First-principles data

CeNi₄Zn (P6̄m2, #187) by r²SCAN -> average volume per atom 14.0 Å³ per atom
BaMg₂In₂ (I4/mmm, #139) by r²SCAN -> modulus of rigidity (G) 25 GPa, Young's modulus of elasticity 61 GPa
In₇V₈WO₂₈ (C2, #5) by r²SCAN (remark: the magnetic order is undecided) -> net magnetic moment μ 0.25 Bohr magnetons per atom
L12 TiAl3 (Pm-3m), interstitial Fe by r²SCAN -> binding energy of a single interstitial Fe atom -1.91 eV, effective volume of one added iron atom 14.1 Å3, change in total magnetic moment of the cell on adding one Fe atom 0.00 μ_B